Computed values

Q: What does DFT (r2SCAN) give for AuLuTe2 (R-3m, rhombohedral)?
A: The bulk modulus B is 41 GPa.

Q: What does DFT (r2SCAN) give for tetragonal Ba$_2$CaMnSe$_4$ (P4/mmm)?
A: The average volume per atom is 31.2 Å³ per atom.